Calculated properties

| formula | space group | theory | remark | near-Fermi-level density of states (DOS, window half-width ≈ 0.4 eV) [states/eV per atom] |
|---|---|---|---|---|
| Hf2Ti2SSe7 | P3m1 | HSE06+D3(BJ) | doubtful: the average over energy may be far from the value at the Fermi level itself, and can even change the other way | 0.086 |